ordered CN2Se0.5S0.5 in Pc by r²SCAN+D4 -> magnetic moment 0.00 Bohr magnetons per atom
HfSiO4 (hafnium orthosilicate) in P6_422 by PBE -> magnetic moment 0.00 Bohr magnetons per atom
Ti2MnRh in Fm-3m by r²SCAN -> magnetic moment 0.00 Bohr magnetons per atom
orthorhombic barium disilicide by r²SCAN -> magnetic moment 0.00 Bohr magnetons per atom
Cu3FePdO8 in Cm by r²SCAN -> magnetic moment 0.00 Bohr magnetons per atom
Ca2ReTcO6 in R-3 by r²SCAN -> magnetic moment 0.00 Bohr magnetons per atom
CsPaSe3 in Pm-3m by PBEsol -> magnetic moment 0.00 Bohr magnetons per atom
NiCoPt2O6 in R3 by r²SCAN+U -> magnetic moment 0.10 Bohr magnetons per atom
Mn3O2Cl2 in R-3m by r²SCAN+rVV10 -> magnetic moment 0.00 Bohr magnetons per atom
Pb2SI2 in P-4m2 by r²SCAN+rVV10 -> magnetic moment 0.00 Bohr magnetons per atom
CsAsF4 (cesium tetrafluoroarsenate(III)) in P-42_1m by r²SCAN -> magnetic moment 0.00 Bohr magnetons per atom
Ac3Bi2As in P-3m1 by r²SCAN -> magnetic moment 0.00 Bohr magnetons per atom
KCuSe4 in P2_12_12_1 by r²SCAN -> magnetic moment 0.00 Bohr magnetons per atom
ScWC2 in I4_1/amd by PBE -> magnetic moment 0.00 Bohr magnetons per atom
TlF (thallous fluoride) in Pbcm by PBE0 -> magnetic moment 0.00 Bohr magnetons per atom
MoBO4 in I41/amd by r²SCAN -> magnetic moment 0.00 Bohr magnetons per atom
YF3 (yttrium trifluoride) in I-4 by r²SCAN -> magnetic moment 0.00 Bohr magnetons per atom
AgFe2OF5 in Imm2 by r²SCAN+U -> magnetic moment 0.00 Bohr magnetons per atom
α-tungsten monoboride in I4_1/amd by r²SCAN -> magnetic moment 0.00 Bohr magnetons per atom
V2MoO6 in P4_2/mnm by r²SCAN -> magnetic moment 0.44 Bohr magnetons per atom
K2GeO2S in C2/m by r²SCAN -> magnetic moment 0.00 Bohr magnetons per atom
Be2(HPO3)(H2PO2)2·H2O in P1 by PBE -> magnetic moment 0.00 Bohr magnetons per atom
LiTa2S4 in P-6m2 by r²SCAN -> magnetic moment 0.05 Bohr magnetons per atom
Cs3MnS4 in P-6 by r²SCAN+rVV10 -> magnetic moment 0.00 Bohr magnetons per atom
LiHCO3·H2O in P1 by r²SCAN -> magnetic moment 0.00 Bohr magnetons per atom
ZnCoSnSe4 in I-42m by r²SCAN -> magnetic moment 0.00 Bohr magnetons per atom
NaNdSe2 in R-3m by PBE (remark: 4f moments left out) -> magnetic moment 0.00 Bohr magnetons per atom
Cs3BaAsI2 in P-6m2 by r²SCAN -> magnetic moment 0.00 Bohr magnetons per atom
TiAl2 in Immm by r²SCAN -> magnetic moment 0.00 Bohr magnetons per atom
KCuF4 in I4/mcm by r²SCAN -> magnetic moment 0.00 Bohr magnetons per atom
Mn5F12 in C2/m by r²SCAN -> magnetic moment 0.00 Bohr magnetons per atom
KAu3S2 in P-3m1 by HSE06 -> magnetic moment 0.00 Bohr magnetons per atom